DFT results

Within DD-r2SCAN, a Si–F defect pair (Si_C–F_i) in 4H-carborundum [P6_3mc] (on the quasi-cubic site of C, net spin 0 μB at charge +3 and 1 μB at charge +2) (remark: one charge is never the lowest (negative U)) is found to have a mass-weighted displacement ΔQ between charge states +3 and +2 of 3.41 amu^½ Å and a largest atom displacement on changing charge state, +3/+2 of 0.39 Å.
A Mg–vacancy defect pair (Mg_Hf–V_O) in m-hafnium(IV) oxide (on the O site with 3 Hf neighbours at a mean 2.08 Å, net spin 1 μB at charge -1 and 0 μB at charge -2, in a metastable form at charge -2) was studied in HISS, where its mass-weighted displacement ΔQ between charge states -1 and -2 equals 2.90 amu^½ Å and its largest atom displacement on changing charge state, -1/-2 equals 0.16 Å.